DFT results

Within PW91, a (010) thin film of TiGeSi (approximately 8 Å thick, indexed in the ordered unit cell, with Ta on the outermost Ge sites) is found to have an average DOS within approximately ±0.2 eV of the Fermi level of 0.727 states/eV per atom. Within RPBE, ZnK4P2 (R-3m) (remark: doubtful: it includes the strain energy of another functional's geometry) is found to have a heat of formation of -0.39 eV/atom. Within PBEsol, Ni2Pt3Co (110) (P4/mmm) (3.8 Å thin film) is found to have an avg. NN distance r_NN of 2.496 angstrom, an extent of the slab's atomic coordinates along the surface normal of 1.856 angstrom and a min. internuclear distance of 2.434 angstrom. A neutral vacancy on the Te sublattice in Cd3Se2Te (Cmc2_1) (cell size N_atoms = 36) was studied in HSE06@PBE, where its calculated maximum gap around the Fermi energy equals 1.857 eV and its calculated highest occupied to lowest unoccupied eigenvalue gap equals 1.857 eV.